## tetragonal K2FeGeTe4 (space group I-42m, No. 121)
r2SCAN results
cell volume per atom: 33 Å³ per atom

## tetragonal CuAgGaAlO4 (space group I-4, No. 82)
PBEsol results
mean density of states in a window of roughly ±0.4 eV centred on EF: 0.551 states/eV per atom
highest zone-center phonon frequency of the computed cell: 732.7 cm-1

## rhombohedral Ba2LaPt3Sn3 (space group R32, No. 155)
HSEsol results
calculated energy band gap: 0.0 eV

## cubic Mg2Sc6N (space group Fm-3m, No. 225)
PBEsol results
remark: doubtful
ρ(300 K): 57 μΩ·cm

## rhombohedral HfNb3O6 (space group R-3, No. 148)
r2SCAN results
cell volume per atom: 14 Å³ per atom

## Cu2Ga2Se2TeS (space group C2)
LDA results
bulk modulus K: 75 GPa

## tetragonal YScInN3 (space group I4mm, No. 107), +0.8% biaxial strain in the (001) plane
PET-OMat-S (machine-learned potential) results
strain energy: 1.405 meV/atom
direction-averaged in-plane stress σip (positive for tension): 2.073 GPa

## AgCuAl4 (space group P3m1)
MS-B86bl results
cell volume per atom: 16 Å³ per atom

## cubic SrHfF6 (space group Fm-3m, No. 225), started as Fm-3m
PET-MAD-S 1.6+D3(BJ) (machine-learned potential) results
formation energy per atom: -4.2 eV atom⁻¹

## Cs2Sb2STe2Se (space group P1)
PET-MAD-S 1.6 (machine-learned potential) results
cell volume per atom: 43 Å³ per atom

## cubic LiHfIrGe (space group F-43m, No. 216)
PET-MAD-S 1.6+D3(BJ) (machine-learned potential) results
remark: without LO-TO splitting
ω_max(Γ): 370 cm-1

## orthorhombic TaPt (space group Pmma, No. 51), +2% uniaxial strain along [001], other dimensions held
PBEsol results
lowest zone-centre optic mode frequency (negative when imaginary): 63.40 cm-1